| crystal | symmetry | case | method | remark | result | experiment |
|---|---|---|---|---|---|---|
| yellow thallium(I) iodide | - | - | DFT-PBEsol | - | calculated E$_g$ (direct) 1.852 eV | band gap 2.8 eV |
| europium strontium bromide (Eu$_4$SrBr$_{10}$) | R-3m, rhombohedral | - | PBE+U | - | formation energy from the elements -2.45 eV atom⁻¹ | - |
| Ag3Ni3Sn2 | Pmm2 | - | PET-OMat-S (machine-learned potential) | - | formation energy from the elements 0.06 eV atom⁻¹ | - |
| TaVCN | R3m, rhombohedral | - | WC | doubtful: it includes the strain energy of another functional's geometry | formation energy from the elements -0.89 eV atom⁻¹ | - |
| Pd$_3$Al intermetallic | Pm-3m, cubic | - | DFT-PBE | - | mass density 9.648 g cm⁻³; average nearest-neighbor distance ⟨d$_{NN}$⟩ 2.762 angstrom; lattice parameter along the a axis 3.906 angstrom; average of the 12 shortest interatomic distances from the Al site 2.762 angstrom | - |
| MoNbTi2O8 | C2/m | -2% biaxial strain in the (010) plane | DFT-PBEsol | - | D(E) averaged from about 0.4 eV below to about 0.4 eV above E$_F$ 0.433 states/eV per atom; spin polarization P close to the Fermi level 22.88 %; maximum local spin moment 1.347 μB; strain energy per atom 10.37 meV per atom; mean in-plane stress (negative in compression) -7.316 GPa | - |
| hafnium diselenide | P6$_3$/mmc, hexagonal | - | LDA+SOC | doubtful: it includes the strain energy of another functional's geometry | formation energy from the elements -1.14 eV atom⁻¹ | - |
| CoS$_2$O$_5$ | C2/c, monoclinic | - | PBE+U | - | maximum local spin moment 2.760 μB | - |